tetragonal MgPb2ZnSe4 (#111); PET-OMat-S (machine-learned potential) (remark: without LO-TO splitting); top optical phonon 236 cm-1
BiGaO2S (P4mm); MACE-MPA-0 (machine-learned potential); shear modulus (Hill average) 40.48 GPa; Young's modulus (Hill average) 107.0 GPa; elastic constant C11 160.8 GPa; elastic constant C12 99.11 GPa; elastic constant C13 56.23 GPa; elastic constant C33 160.1 GPa
tetragonal Al2PBi (#122); PBEsol; elastic constant C13 48.39 GPa; elastic constant C33 89.79 GPa; elastic constant C44 43.63 GPa; Poisson's ratio (Hill average) 0.276; longitudinal speed of sound in a polycrystal 4.692 km/s; transverse speed of sound in a polycrystal 2.610 km/s
CaPdPtGa2 (I-4m2); r2SCAN-L (remark: doubtful: it includes the strain energy of another functional's geometry); energy of formation -0.78 eV/atom
orthorhombic AuSi2P3 (#44); r2SCAN (remark: without LO-TO splitting); top optical phonon 524 cm-1
γ-N; HSE06+D3; lattice constant c 5.307 Å; density 1.106 g/cm³; mean distance to the nearest neighbour 1.102 Å; vs measured: N2 (solid, Pa-3): density 1.026 g/cm³ (solid at low temperature)
Lu2MoO6 (I-42m); PBEsol; shear modulus (Hill average) 45.99 GPa; Young's modulus (Hill average) 124.5 GPa; elastic constant C11 177.3 GPa; elastic constant C12 125.4 GPa; elastic constant C13 110.4 GPa
monoclinic Li6YLuAs4 (#12), +1% equibiaxial strain in (100); HSE06 (remark: without LO-TO splitting); top optical phonon 456 cm-1